First-principles data

Within rev-vdW-DF2, SiH3CH3 adsorbed on Si-terminated CoSi2(111) precovered with 4.0 (Cp) per nm² (1.49 nm² cell) (remark: the layer has a lower arrangement that the search missed) is found to have a C-H bond length within the adsorbate of 1.10 Å, a C-Si bond length within the adsorbate of 1.88 Å and a longest Si-H bond length within the adsorbate of 1.50 Å.
Ti(cyclo[CCHCHCHCH])(CH3)2Cp adsorbed on Si/Ti-terminated Ti5Si3(0001) was studied in rev-vdW-DF2 (remark: the program warned about an electronic state; an adsorbate's ring lies on the surface, and has nearly left its metal), where its C-H bond length within the adsorbate equals 1.18 Å and its longest C-C bond length within the adsorbate equals 1.47 Å.
Within rev-vdW-DF2, Al(CH₃)₃F adsorbed on RuAl(110) exposing both Al and Ru atoms (remark: a bond is so stretched that an adsorbate may be little more than its pieces; some starts fell apart, so it may be short-lived) is found to have a C-H bond length within the adsorbate of 1.20 Å and a Al-F bond length within the adsorbate of 1.86 Å.